Calculations on a Bi-on-Zr substitution in a sheet of HfZrS2Se2 (16.7% Bi) with r2SCAN meta-GGA yield a work function φ of 6.51 eV.
Calculations on the (100) facet of PdGa3 (Cmcm) (6.8 Å film) with DFT (PBEsol) yield a work function φ of 4.22 eV.
With optB88-vdW, we obtain for a thin film exposing the (110) face of MgAgBi (about 12 Å thick, with Au for the outermost Ag) a work function φ of 4.06 eV.
With HSE06 hybrid DFT, we obtain for a thin film exposing the (110) face of MgScAu2 (about 9 Å thick, with Cu for the outermost Au) a work function φ of 3.44 eV.
With DFT (PBEsol), we obtain for the (11-20) facet of Ni3AuInBi (P3m1) (4.4 Å film) a work function φ of 4.40 eV.
With r²SCAN+SOC, we obtain for the (11-20) surface of YSc2Pd4Zn (R-3m) (6.8 Å film) a work function φ of 3.62 eV.
With HISS, we obtain for a S-on-Te substitution (next to 1 Ge and 2 Sb) in a sheet of GeSbTe3 (16.7% S) (remark: doubtful) a work function φ of 5.57 eV.
Calculations on the (100) facet of LuMn2Ge2 (I4/mmm) (7.7 Å film) with r2SCAN meta-GGA (remark: doubtful) yield a work function φ of 4.45 eV.
With BLYP, we obtain for a thin film exposing the (11-20) face of SrAgCu (about 11 Å thick, with Pd for the outermost Ag) a work function φ of 2.48 eV.
Calculations on the (101) facet of HfTa4Nb5 (P4/mmm) (12.9 Å film) with HSE06 hybrid DFT yield a work function φ of 3.69 eV.
Calculations on the (001) facet of ZrInSn (Cmcm) (10.4 Å film) with DFT (PBEsol) yield a work function φ of 4.12 eV.
Calculations on a thin film exposing the (110) face of WIr2Ga (about 10 Å thick) with r2SCAN meta-GGA yield a work function φ of 4.77 eV.